crystal  space group  method  calculated least direct gap [eV]  calculated band gap with spin-orbit coupling [eV]
RaGdF5  C2/c  DFT-HSE06  8.93  8.67